low-density amorphous InGaZnO4 (4.75 g/cm³), In atom (with a share of the trapped electrons; neighbours O at 2.10, 2.16, 2.18, 2.20 and 2.57 Å; nearest metal In at 3.04 Å; 1.93 Å from the defect) at an O vacancy (charge 0; the missing O was bonded to 3 In; nearest metals In at 1.8 Å, In at 1.9 Å, In at 2.3 Å, Ga at 3.2 Å and Zn at 3.6 Å) | r²SCAN (remark: such values missed their lab check, which had only other elements; a learned potential made the glass) | indium-115 quadrupolar coupling C_Q -173 MHz | electric field gradient asymmetry parameter 0.88